Calculated properties

formula & case & functional & remark & trap energy E_T − E_V for the 0/-1 transition, with respect to the a-HfO2 valence band [eV] \\
\hline
interstitial H near the interface of amorphous HfO2 on amorphous Al2O3 & 4.5 Å into the amorphous HfO2 from interface 2, bonded to 1 O at charge +1, bonded to 2 Hf at charge -1 & HISS & one site in one model; a metastable level in HSE06; the H stays a proton, with its electrons on the stack's own atoms; not converged with the cell's size; the same calculation in HSE06 missed its lab check & 2.60 \\